First-principles data

4H-carborundum, O–vacancy defect pair (Oᵢ–V_{Si}), 4H polytype, charge -1, spin 1/2, on the hexagonal site of Si, about Cs symmetry, nucleus: C with 3 Si at 1.79 Å, 3.45 Å from the atom with the most spin by r²SCAN on HSE06 geometries -> Voronoi atomic spin population ρ 0.091 electrons
elemental silicon (Si), Ru interstitial defect (Ruᵢ), charge 0, spin 1, about Td symmetry, nucleus: Si with 4 Si at 2.33 to 2.35 Å, 4.79 Å from the atom with the most spin, mean of 4 alike by PBEsol on HSE06 geometries -> Voronoi atomic spin population ρ 0.008 electrons
beta-trisilicon tetranitride, Pt replacing Si (PtSi), charge -1, spin 1/2, about C1 symmetry, nucleus: Si with 4 N at 1.66 to 1.75 Å, 3.18 Å from the atom with the most spin, mean of 2 alike by DD-PBE0 on HSE06 geometries -> Voronoi atomic spin population ρ 0.009 electrons
monoclinic HfO2 (P21/c), Al on Hf's site next to F on O's site, charge +1, spin 1/2, on the O site with 3 Hf at a mean 2.08 Å, about C1 symmetry, nucleus: Hf with 7 O at 2.02 to 2.28 Å, 2.12 Å from the atom with the most spin by DD-PBE0 on HSE06 geometries (remark: a lower, rearranged state exists) -> Voronoi atomic spin population ρ -0.014 electrons